Calculated properties

We ran transition-state theory on r2SCAN-D4//PBE0-D3(BJ) on the gas-phase reaction Y(NMe2)3 → YH(NMe2)2 + MeN=CH2 (remark: not checked against measurements; the saddle lies below the separated products) and found that its log10 of the high-pressure rate constant in s⁻¹ (200 °C) is -2.0 and its log10 of the high-pressure rate constant in s⁻¹ (300 °C) is 1.7.